{"formula": "VSc2AsO8", "sg": "Amm2", "xc": "HSE06 hybrid DFT", "volume [Å³/atom]": 13.1}